* low-density amorphous InGaZnO4 (5.24 g/cm³), O atom (bonded to 2 Ga and 1 Zn; 3.61 Å from the defect) at an O vacancy (charge +2; the missing O was bonded to 1 In, 2 Ga and 1 Zn; nearest metals Ga at 1.9 Å, Ga at 2.0 Å, Zn at 2.1 Å, In at 2.5 Å and Zn at 3.7 Å): LAK on r2SCAN geometries (remark: such values missed their lab check; a learned potential made the glass; includes a lasting rearrangement of the glass) ¹⁷O quadrupole coupling constant (C_Q) 3.74 MHz